Q: What does r²SCAN+rVV10 give for the reaction Mo(CO)6 → Mo(CO)5* + CO* at a full inhibitor layer of 3-hexyne (bound by hexyne → C6H9* + ½ H2; 3.3 per nm²) on bare Mo(110) (1.54 nm² cell) (remark: an unconfirmed saddle)?
A: The reacting Mo-C distance at the transition state (shorter of two) is 2.60 Å and the reacting Mo-C distance at the transition state (longer of two) is 2.86 Å.

Task: estimate the r²SCAN+rVV10 result for the reaction Mo(CO)6 → Mo(CO)5* + CO* at a full inhibitor layer of methanethiol (bound by MeSH → CH3S* + ½ H2; 6.2 per nm²), less one molecule per cell, on clean TiN (100) facet (1.78 nm² cell).
Answer: reacting Mo-C distance at the transition state 2.63 Å, reacting Mo-Ti distance at the transition state 4.79 Å and reacting C-Ti distance at the transition state 2.72 Å